Crystal; Symmetry; System; Functional; Remark; Result
cubic MgZn3Se4 (magnesium zinc selenide); P-43m, #215; carbon on the selenium site, atomically ordered alloy; DD-RSH-CAM; a further charge may be stable; lowest stable net charge -2 e
aluminium nitride; -; rhenium on the aluminum site, total magnetic moment 0 μB for q = +4 and 1 μB for q = +3; DD-r²SCAN; an unsure charge correction; "offset ΔQ of the potential energy curve minima for charge states +4 and +3 1.20 amu^½ Å; maximum displacement of any atom between the q = +4 and q = +3 geometries 0.07 Å"
C2H4 adsorption on Si(100)-2×1 with a single F on each atom of every dimer; -; associative (non-dissociative) adsorption at 0.85 nm⁻²; r²SCAN+rVV10; at best metastable, as a reacted form is lower in r2SCAN+rVV10; "adsorbate net charge from Bader analysis 0.04 e; vacuum level shift upon adsorption -0.15 eV"
a-In–Ga–Zn–O with cation ratio In:Ga:Zn = 5:1:6; -; "O atom (bonded to 2 In and 1 Zn; to 3 In and 1 Zn without the defect; 3.24 Å from the defect) at an O vacancy (charge 0; the missing O was bonded to 3 In; nearest metals In at 1.5 Å, In at 2.2 Å, In at 2.6 Å, In at 3.5 Å and Zn at 3.5 Å)"; HSE06 on r²SCAN geometries; "such values missed their lab check; a learned potential made the glass; includes a lasting rearrangement of the glass"; C_Q(¹⁷O) 2.08 MHz
4H-carborundum; -; beryllium–scandium complex (Be_Si–Sc_Si), 4H polytype, charge -2, spin 1/2, on the hexagonal site of Si and the quasi-cubic site of Si, about Cs symmetry, nucleus: C with 3 Si at 1.84 Å and 1 Be at 1.87 Å, 2.93 Å from the atom with the most spin, mean of 2 alike; r²SCAN on HSE06 geometries; in a test radical the isotropic part was over 25% off the all-electron value; "¹³C Fermi contact term a 16.1 MHz; anisotropic ¹³C HFC A_aniso (A∥ = A_iso + 2A_aniso) 3.92 MHz"
Ga dangling bond (backed by three N) with added OH near the interface of HfO2 on GaN(0001); -; 0.7 Å deep in GaN, interface 1, Ga-face (0001) GaN/HfO2; r2SCAN; "one site in one model; the passivant also bonds to other atoms; its depth differs with its charge; this method missed its lab check"; "O–H separation at charge state 0 0.968 Å; ν̃_harm(O-H), charge state 0 3710 1/cm; O-H stretch wavenumber with anharmonic correction, charge 0 3532 1/cm; harmonic O–²H stretching frequency, charge state 0 2701 1/cm; anharmonic O-D stretch wavenumber at charge state 0 2606 1/cm"
reaction HI* → H* + I* on Mo(110) precovered with 2.3 (Cp) per nm²; -; slab area 1.75 × 10⁻¹⁴ cm² per cell; optB88-vdW//rev-vdW-DF2; "the same calculation in rev-vdW-DF2 missed its lab check on clean surfaces' barriers; the saddle is mainly another motion than the bond's breaking"; "energy barrier for the surface reaction from the adsorbed initial state 0.05 eV; reverse activation barrier from the separately adsorbed products 2.59 eV"
pristine Al(111) slab; -; "band of the symmetric Al-Mo stretch of Mo bonded to four Al and four Cl (mixed with the motion of the slab's own bonds; Al-Cl stretch of Cl bonded to Al and Mo; one mode per cell) at the reacting site before the step MoCl4* → MoCl3* + Cl* (earlier: MoCl5 dissociates at its bond to Cl), computational cell 1.1 nm² in area"; rev-vdW-DF2; -; mean internuclear distance r of the bonds taking part in the stretch 2.587 Å
orthorhombic Pca2₁ ZrO2; -; biaxial strain +2% in the (011) film plane, domain-wall-free polarization switching through the t-phase; r2SCAN; not checked against measurements; "polarization switching barrier 40.5 meV per formula unit; Ps along c (ΔP/2) 44.9 μC/cm2"
hydroxylated α-cristobalite SiO2(101) (single silanols, 4.9 OH/nm²); -; band of the C-H stretch of CH3 bonded to Mo (one mode per cell) at the reacting site after the step O-MoCl4* + AlMe3 → O-MoMeCl3* + AlMe2Cl (earlier: MoCl5 binds at O-H and loses Cl as HCl), computational cell 1.6 nm² in area; r²SCAN+rVV10; the product may have lower forms; "mean internuclear distance r of the bonds taking part in the stretch 1.092 Å; Cartesian interatomic force constant along the bond 30.7 eV/Å²"
the reaction 3 WOF4(g) + 1/2 chd(g) → W(s) + 2 WF6(g) + 3 CO(g) + 2 H2(g); -; chd: 1,3-cyclohexadiene; RPBE//rev-vdW-DF2; this method missed its lab check, putting depositions too far uphill; "electronic contribution to the reaction energy 5.79 eV; thermodynamic driving force as ΔG of reaction at 200 °C, each gas at 1 bar 3.08 eV; thermodynamic driving force as ΔG of reaction at 300 °C, each gas at 1 bar 2.62 eV; thermodynamic driving force as ΔG of reaction at 400 °C, each gas at 1 bar 2.16 eV"
reaction Hf(cyclo[C(CH2)CHCHCHCH])(MeCp)* → Hf(MeCp)* + cyclo[C(CH2)CHCHCHCH]* on Si-terminated HfSi(210) (axes b < c < a); -; -; harmonic transition-state theory on optB88-vdW//rev-vdW-DF2; "the same calculation in rev-vdW-DF2 missed its lab check on barriers; an adsorbate's ring lies on the surface, and has nearly left its metal"; "log10 k_fwd (s⁻¹) at 200 °C 5.0; log10 k_fwd (s⁻¹) at 300 °C 6.5; log10 k_fwd (s⁻¹) at 400 °C 7.6"
the reaction MoO2Cl2* → MoO2Cl* + Cl* on Si-terminated tetragonal MoSi2(112) precovered with 7.3 H per nm²; -; 1.24 nm² cell; harmonic transition-state theory on rev-vdW-DF2; "this method missed its lab check on clean surfaces' barriers; the surface itself rearranges; the layer rearranges into a higher form than its reference, and a lower one may exist; may be too fast, as any rise to the separated fragments isn't counted"; log10(reaction probability per collision from the gas) at 300 °C, site blocking by the layer ignored 0.0
cristobalite-like GeSe2; I-42d; Ru on Ge's site; DD-RSH-CAM; less sure for a partly filled d or f shell; "charge-state transition level (+1/0) referenced to the VBM 0.62 eV; charge-state transition level (+1/0) under the CBM 2.23 eV"
second saddle point along the path for aqueous-phase Si–N cleavage by HF2⁻ in a SiF3–N(SiH3)2 cluster representing silicon nitride; -; "no further explicit waters, etchant at 1 mol/L, associative path; at this point: Si-F forms and H transfer"; B3LYP-D4/C-PCM; -; "Si–N distance to the leaving group 1.875 Å; modulus of the imaginary frequency ωi 418 1/cm; length of the partially formed Si-F bond 2.518 Å; angle between the incoming and leaving groups at the reaction center 64 degrees"
O vacancy with 2 added H atoms near the amorphous HfO2/amorphous Al2O3 interface; -; 0.1 Å into the a-Al2O3 from interface 1; HISS; "one site in one model; a lower structure may be missing; the passivant doesn't stay bonded at the defect; includes a wider rearrangement of the stack; not checked against measurements"; ΔE of the passivation reaction with H2 molecules as reference, EF = midgap of a-HfO2 (ΔE < 0 exothermic) -0.93 eV